First-principles data

PBEsol gives the (11-20) surface of W2C (P-31m) (10.4 Å film) a density of states within about 0.2 eV of the Fermi level of 0.620 states/eV per atom.
PBEsol gives V2Mo3(10-11) (R-3m) (10.8 Å slab) a density of states within about 0.2 eV of the Fermi level of 0.926 states/eV per atom.
BEEF-vdW predicts that Ti2CoNi2Si4(11-20) (P3m1) (5.8 Å slab) has a density of states within about 0.2 eV of the Fermi level of 0.653 states/eV per atom.
HSE06 predicts that the (001) surface of LaPtGe2 (Cmcm) (4.4 Å film) has a density of states within about 0.2 eV of the Fermi level of 0.622 states/eV per atom.
OFR2 predicts that a film, in (110) orientation, of Au3In3Sn2 (~10 Å thick ({110} of the parent tetragonal lattice), outermost In replaced by Ag) has a density of states within about 0.2 eV of the Fermi level of 0.329 states/eV per atom.
BEEF-vdW predicts that the (010) surface of Co2Pt6Ni (Fmmm) (16.8 Å film) has a density of states within about 0.2 eV of the Fermi level of 1.013 states/eV per atom, a spin polarisation near the Fermi level of -53.74 % and a largest spin moment on one atom of 2.059 μB.
PBEsol gives ScCu4P2 (R-3m) a density of states within about 0.2 eV of the Fermi level of 0.190 states/eV per atom, a shear modulus (Hill average) of 49.31 GPa, a Young's modulus (Hill average) of 132.4 GPa, an elastic constant C11 of 255.8 GPa, an elastic constant C12 of 132.2 GPa and an elastic constant C13 of 74.76 GPa.
LDA predicts that a film, in (10-10) orientation, of Zr3Ir2PdAl3 (thickness t ≈ 12 Å (ordered-cell indices), Ta substitution at the outermost Zr sites) has a density of states within about 0.2 eV of the Fermi level of 0.671 states/eV per atom.
PBEsol gives Pt(311) (4.7 Å slab) a density of states within about 0.2 eV of the Fermi level of 1.478 states/eV per atom.
PBEsol gives NbRu2RhAl2(110) (P4mm) (4.3 Å slab) a density of states within about 0.2 eV of the Fermi level of 0.982 states/eV per atom.
r2SCAN gives ScHf5C6(010) (C2/m) (4.9 Å slab) a density of states within about 0.2 eV of the Fermi level of 0.456 states/eV per atom.
PBEsol predicts that the (100) surface of ThIrSi3 (I4mm) (6.4 Å film) has a density of states within about 0.2 eV of the Fermi level of 0.569 states/eV per atom.